First-principles data

C27 Nb2 Si25 (space group No. 119) (middle one of the dopant pairs) was studied in DFT-r2SCAN, where its shortest Nb···Nb pair distance d_min equals 4.428 Å.